Simulation summary

compound & symmetry & system & theory & remark & result \\
\hline
the gas-phase dissociation Ni(CO)2(NCMe)⁺ → Ni(CO)(NCMe) + CO⁺ & - & NCMe: acetonitrile & ωB97M-V//ωB97X-D3(BJ) & not checked against measurements; the double hybrid and the other functionals disagree & reaction energy for dissociation at 0 K 9.09 eV \\
bare Cu(111) & - & reaction aniline → C6H6N* + H* (by C-H scission), 0.88 nm² cell & optB88-vdW//r2SCAN+rVV10 & not checked against measurements & reaction energy with the products still adsorbed, referenced to the separated reactants -0.02 eV \\
non-crystalline InGaZnO$_4$ formed by cooling at 3 kelvin per picosecond & - & Ga atom (bonded to 5 O; 3.93 Å from the defect) at an O vacancy holding two H (charge 0; as two H on metals; the missing O was bonded to 1 In, 1 Ga and 2 Zn; nearest metals Ga at 1.9 Å, Zn at 2.2 Å, In at 2.4 Å, Zn at 2.5 Å and Ga at 3.5 Å) & HSE06 on r2SCAN geometries & such values missed their lab check; a learned potential made the glass & C_Q(⁷¹Ga) 16.8 MHz \\
hydroxylated monoclinic ZrO2(-111), with 4.5 bridging OH per nm² & - & reaction O-H* + Ru(EtCp)2 → O-Ru(EtCp)* + EtCpH (Ru(EtCp)2 = bis(ethylcyclopentadienyl)ruthenium) at a full inhibitor layer of butanethiol (bound by BuSH + OH* → C4H9S* + H2O; 3.0 per nm²), less one molecule per cell,, 1.33 nm² cell & rev-vdW-DF2//r2SCAN+rVV10 & not checked against measurements; from a constrained structure, not a true saddle & ΔE‡ relative to the separated reactants 1.58 eV; activation energy E$_a$ referenced to the adsorbed state 2.54 eV; transition-state destabilization by the inhibitor (positive if raised), inhibited minus uninhibited surface at their respective best sites 0.69 eV \\
intralayer Mo interstitial in freestanding monolayer 2H-MoS$_2$ under 2% biaxial tensile strain & - & - & rev-vdW-DF2 & not checked against measurements & binding energy of the free neutral atom to the sheet (positive if bound) 3.18 eV \\
monoclinic HfO$_2$($\bar{1}$11) hydroxylated to 2.3 bridged and 2.3 terminal OH groups/nm² & - & C atom (bonded to H and 2 C; one of 3 alike) of intact adsorbed MgCp2, adsorbed at an areal density of 0.76/nm² & r2SCAN+rVV10 & partly dissociated, with a bond stretched by over 18% & d(C–H) 1.08 Å; shortest C–C bond 1.38 Å; largest bonded C–C distance 1.43 Å; height along the surface normal, measured from the adsorbate-free slab's topmost heavy atom 1.2 Å \\
Pca2₁ Hf$_{0.5}$Zr$_{0.5}$O$_2$ with 6.25% Al on cation sites, compensated by vacancies on 1.56% of O sites & - & epitaxially strained to the (111) plane of the polar phase at 0% biaxial strain, in its own lowest-energy orientation, single Hf$_{15}$Zr$_{15}$Al$_2$O$_{63}$ SQS & HSE06 on r2SCAN+rVV10 geometries & not checked against measurements & offset of the highest occupied level from that of the polar Pca2_1 film, aligned at the anions 0.00 eV; conduction-band-minimum shift from the polar Pca21 film's value, anion-aligned 0.00 eV \\
coincidence interface of RuAl(110) with Ta-terminated WC-type TaN(0001) & - & 6:10 surface unit cells, twist angle 24.7°, in-plane strain in TaN of 1.6% and -0.5% & RPBE & the same calculation in r2SCAN missed its lab check; an idealized interface & W$_{adh}$ 4.38 J m-2 \\
gas-phase reaction SbMe2 → SbMe + Me & - & - & r2SCAN-D4//PBE0-D3(BJ) & - & bond strength as the dissociation enthalpy at T = 298 K 207.4 kJ/mol \\
alpha-quartz SiO$_2$ & P3$_2$21 & point defect S$_{\mathrm{O}}$, total magnetic moment 0 μB for q = +2 and 1 μB for q = +1 & HSE06 hybrid DFT & it has rearranged away from the named sites; the same atoms are lower as another defect; such energies were too low in their lab check & vertical photoluminescence energy for electron capture at charge +2 4.09 eV; vertical valence-band-to-defect transition energy, initial charge +2 3.73 eV \\
Si & - & Pt$_{\mathrm{Si}}$–F$_{\mathrm{i}}$ center, charge 0, spin 1/2, about Cs symmetry, nucleus: Pt with 4 Si at 2.25 to 2.35 Å, part of the defect and with the most spin & PBEsol on HSE06 geometries & transition-metal guests' couplings missed their lab check; not a gapped ground state in this method; sensitive to the k-mesh; the orbital term is left out, and may be large & axial hyperfine parameter b for platinum-195 (defined by A∥ = a + 2b) 157 MHz \\
monoclinic (P21/c) Hf0.5Zr0.5O2 with Y on 3.12% of the cation sites and Ta on 3.12% of the cation sites & - & stress-free, one quasi-random Hf15Zr15YTaO64 cell & r2SCAN+rVV10 & - & average effective coordination number of Y 6.8; mean bond length at Y sites 2.250 Å; average effective coordination number of Hf 6.7; mean bond length at Hf sites 2.128 Å; average effective coordination number of Zr 6.7; mean bond length at Zr sites 2.140 Å \\
NiSi2 & Fm-3m & (110) surface, fluorite-type structure, 17.1 Å slab, relaxed in the 1×1 cell, cut between atomic planes 1.90 Å apart, with Ni and Si outermost on both sides, for the Ni atom 2.03 Å below the outermost atom & r2SCAN meta-GGA & - & outward displacement from the ideal bulk position -0.11 Å; lateral displacement relative to the bulk-terminated position 0.00 Å; net Bader charge -1.08 e; shortest nickel-silicon distance 2.264 Å \\
gas-phase oxidative addition MoCp(CO)(NO) + SiH2Cl2 → Mo(SiH2Cl)CpCl(CO)(NO) & - & - & ωB97M-V//ωB97X-D3(BJ) (ωB97X-V for some structures) & - & κ$_{Eck}$ at 100 °C for the highest-lying TS 1; κ$_{Eck}$ at 200 °C for the highest-lying TS 1; κ$_{Eck}$ at 300 °C for the highest-lying TS 1; κ$_{Eck}$ at 400 °C for the highest-lying TS 1 \\
electron ionization of gaseous CF$_3$SF$_5$ with neutral loss of SF$_5$ to leave CF$_3$⁺ and 2 free electrons & - & parent molecule: trifluoromethylsulfur pentafluoride & PBE0-D3(BJ)//ωB97X-D3(BJ) & not checked against measurements & E$_{th}$ (thermochemical, 0 K) 11.61 eV \\
loss of Br⁻ from ZrCl$_3$Br on gas-phase electron attachment to leave neutral ZrCl$_3$ & - & - & PBE0-D3(BJ)//ωB97X-D3(BJ) & not checked against measurements & E$_{th}$ (thermochemical, 0 K) 0.94 eV \\
amorphous oxide with a metal composition of In:Ga:Zn = 10:1:1 & - & Ga atom (bonded to 4 O; 3.28 Å from the defect) at an O vacancy holding two H (charge +2; as one H on metal and a hydroxyl; the missing O was bonded to 3 In; nearest metals In at 1.8 Å, In at 2.3 Å, In at 2.3 Å, In at 3.2 Å and In at 3.6 Å) & r2SCAN meta-GGA & such values missed their lab check; a learned potential made the glass & C_Q(⁷¹Ga) -9.5 MHz; η (EFG) 0.63 \\
β-Si$_3$N$_4$ & - & O$_{\mathrm{N}}$–O$_{\mathrm{i}}$ center, most stable configuration of each charge state & DD-r2SCAN & not checked against measurements & acceptor ionization energy (0/−1) 1.86 eV; pressure derivative of the (0/-1) level position above the valence-band maximum -7 meV/GPa; d(E$_C$ − E$_T$)/dp, 0/-1 level 21 meV/GPa \\
a-WO$_3$ surface (4.1 OH nm⁻²) representing the native oxide of tungsten & - & reaction MoO2Cl2 → MoO2Cl* + Cl*, A = 1.46 nm² per cell & rev-vdW-DF2//r2SCAN+rVV10 & r2SCAN+rVV10 missed its lab check on barriers; one patch of a glass that a learned potential made; the saddle may be that of another motion & activation energy E$_a$ referenced to the adsorbed state 0.27 eV; ΔE‡ relative to the separated reactants -0.27 eV \\
gas-phase dissociative ionization e⁻ + Ru(CO)3(NMe3) → Ru(CO)3 + NMe3⁺ + 2 e⁻ & - & - & B2GP-PLYP-D3(BJ)//ωB97X-D3(BJ) & not checked against measurements & E$_{th}$ (thermochemical, 0 K) 9.51 eV \\
the gas-phase reaction Ti(OiPr)4 → Ti(OiPr)3 + OiPr & - & - & a collision-limit estimate on r2SCAN-D4//PBE0-D3(BJ) & not checked against measurements & upper bound on log10(k∞/s⁻¹) at 200 °C -23.0; upper bound on log10(k∞/s⁻¹) at 300 °C -15.0; upper bound on log10(k∞/s⁻¹) at 400 °C -9.5 \\
isolated Cu adatom on Ir(111) covered with 0.25 ML of O & - & - & RPBE & not checked against measurements; the added element's arrangement is assumed & lowest hopping diffusion barrier 0.354 eV \\
step c-[C(CH)CCHCHCH](ad) → c-[C(CH)CCCHCH](ad) + H(ad) on the Si-terminated (011) facet of IrSi (b < a < c) & - & - & RPBE//rev-vdW-DF2 & not checked against measurements & ΔE$_{rxn}$ (species adsorbed separately) 0.32 eV \\
an isolated pair of neutral Kr and Ir atoms & - & lowest electronic state found, classical scattering by the repulsive part of the potential, by centre-of-mass energy & scalar-relativistic MP2 & not checked against measurements; less sure, as one determinant describes the pair poorly & momentum-transfer cross section at 100 eV 4.94 Å²; momentum-transfer cross section at 300 eV 3.25 Å²; momentum-transfer cross section at 1000 eV 1.86 Å²; momentum-transfer cross section at 3000 eV 1.02 Å² \\